[r2SCAN] CuAl₃P₂Se₂ [P-4m2], -1% (001) biaxial strain: out-of-plane strain normal to (001) = 1.097 %
[r2SCAN] LaNi₂As₂ [I4/mmm], +1.5% (001) biaxial strain: out-of-plane strain normal to (001) = -2.636 %
[r2SCAN] AlBP₂ [P-4m2], -0.5% (001) biaxial strain: out-of-plane strain normal to (001) = 0.291 %
[r2SCAN] InGaAl2N4 [I-42m], +2.4% biaxial strain in the (001) plane: out-of-plane strain normal to (001) = -2.953 %
[r2SCAN] Rb₂CaCl₂I₂ [I4/mmm], +1% (001) biaxial strain: out-of-plane strain normal to (001) = -0.416 %
[r2SCAN] Mg4ZnO5 [I4/mmm], +2.4% biaxial strain in the (001) plane: out-of-plane strain normal to (001) = -1.592 %
[r2SCAN] Sr₃Sc₂O₅S [P4/mmm], +1.5% (001) biaxial strain: out-of-plane strain normal to (001) = -1.289 %
[HSE06] Sr₂MnSnO₆ [I4/m], -1.2% (001) biaxial strain: out-of-plane strain normal to (001) = 0.912 %